Calculated properties

At the r²SCAN level, an O atom (bonded to 1 Ga and 2 Zn; 2.82 Å from the defect) at an O vacancy holding two H (charge 0; as two H on metals; the missing O was bonded to 1 Ga and 2 Zn; nearest metals Zn at 1.7 Å, Ga at 2.2 Å, Zn at 2.6 Å, Zn at 3.3 Å and Ga at 3.7 Å) in amorphous InGaZnO4 with a low mass density of 5.53 g cm⁻³ (remark: not checked against measurements; a learned potential made the glass; includes a lasting rearrangement of the glass; with the core hole its sign may differ) shows an O 1s binding energy shift in the initial-state approximation, relative to the O mean in the pristine film of -0.22 eV and an initial-state O 1s core-level binding energy shift relative to the same atom in the defect-free structure of -0.57 eV. At the r²SCAN level, an O atom (bonded to 2 In and 2 Zn; 3.89 Å from the defect) at interstitial H (charge -1; as H on metal; nearest metals In at 2.0 Å, In at 2.0 Å, In at 2.3 Å, Zn at 3.0 Å and Zn at 3.0 Å) in amorphous In-Ga-Zn oxide (In:Ga:Zn = 4:2:3) (remark: not checked against measurements; a learned potential made the glass; usually not the lowest form at this charge; includes a lasting rearrangement of the glass; without the cell's charged background, about 0.2 eV higher per unit of positive charge; with the core hole its sign may differ) shows an O 1s binding energy shift in the initial-state approximation, relative to the O mean in the pristine film of -0.24 eV and an initial-state O 1s core-level binding energy shift relative to the same atom in the defect-free structure of -0.91 eV. According to r²SCAN, an O atom (bonded to 1 In, 1 Ga and 1 Zn; 2.57 Å from the defect) at an O vacancy holding two H (charge 0; as two H on metals; the missing O was bonded to 1 In, 2 Ga and 1 Zn; nearest metals Ga at 1.8 Å, Ga at 2.1 Å, In at 2.1 Å, Zn at 2.6 Å and Zn at 3.6 Å) in amorphous phase of In-Ga-Zn-O with 1:2:1 cation stoichiometry (remark: not checked against measurements; a learned potential made the glass; with the core hole its sign may differ) has an O 1s binding energy shift in the initial-state approximation, relative to the O mean in the pristine film of -0.21 eV and an initial-state O 1s core-level binding energy shift relative to the same atom in the defect-free structure of 0.01 eV. According to r²SCAN, an O atom (bonded to 4 In; 3.20 Å from the defect) at an O vacancy holding one H (charge +1; as H on metal; the missing O was bonded to 3 In and 1 Zn; nearest metals Zn at 1.7 Å, In at 2.2 Å, In at 2.5 Å, In at 2.6 Å and In at 3.4 Å) in amorphous In-Ga-Zn oxide (In:Ga:Zn = 3:1:2) (remark: not checked against measurements; a learned potential made the glass; includes a lasting rearrangement of the glass; without the cell's charged background, about 0.2 eV higher per unit of positive charge; with the core hole its sign may differ) has an O 1s binding energy shift in the initial-state approximation, relative to the O mean in the pristine film of -0.09 eV and an initial-state O 1s core-level binding energy shift relative to the same atom in the defect-free structure of 0.03 eV. According to r²SCAN, an O atom (bonded to 2 Ga and 1 Zn; 2.66 Å from the defect) at an O vacancy (charge +2; the missing O was bonded to 2 In and 1 Ga; nearest metals In at 2.2 Å, Ga at 2.5 Å, In at 2.5 Å, Zn at 3.4 Å and In at 3.9 Å) in amorphous In-Ga-Zn oxide (In:Ga:Zn = 1:1:2) (remark: not checked against measurements; a learned potential made the glass; includes a lasting rearrangement of the glass; without the cell's charged background, about 0.2 eV higher per unit of positive charge; with the core hole its sign may differ) has an O 1s binding energy shift in the initial-state approximation, relative to the O mean in the pristine film of 0.41 eV and an initial-state O 1s core-level binding energy shift relative to the same atom in the defect-free structure of 0.21 eV. According to r²SCAN, an O atom (neighbours Ga at 1.87 Å (which has 4 O), Ga at 1.99 Å (4 O), Zn at 2.06 Å (4 O), Zn at 2.12 Å (4 O); 2.55 Å from the defect) at an O vacancy holding one H (charge +1; as H on metal; the missing O was bonded to 2 In, 1 Ga and 1 Zn; nearest metals In at 2.1 Å, Zn at 2.2 Å, In at 2.2 Å, Ga at 2.5 Å and Zn at 3.0 Å) in amorphous In-Ga-Zn oxide (In:Ga:Zn = 2:1:1) (remark: not checked against measurements; a learned potential made the glass; without the cell's charged background, about 0.2 eV higher per unit of positive charge; with the core hole its sign may differ) has an O 1s binding energy shift in the initial-state approximation, relative to the O mean in the pristine film of 0.89 eV and an initial-state O 1s core-level binding energy shift relative to the same atom in the defect-free structure of 0.50 eV. According to r²SCAN, an O atom (neighbours Zn at 1.85 Å (which has 4 O), In at 2.09 Å (5 O), In at 2.19 Å (4 O), Zn at 2.42 Å (4 O); 2.55 Å from the defect) at an O vacancy holding one H (charge +1; as H on metal; the missing O was bonded to 2 In and 1 Zn; nearest metals In at 1.9 Å, In at 2.2 Å, Zn at 3.0 Å, Ga at 3.2 Å and In at 3.7 Å) in amorphous phase of In-Ga-Zn-O with 3:1:1 cation stoichiometry (remark: not checked against measurements; a learned potential made the glass; includes a lasting rearrangement of the glass; without the cell's charged background, about 0.2 eV higher per unit of positive charge; with the core hole its sign may differ) has an O 1s binding energy shift in the initial-state approximation, relative to the O mean in the pristine film of 0.42 eV and an initial-state O 1s core-level binding energy shift relative to the same atom in the defect-free structure of 0.53 eV.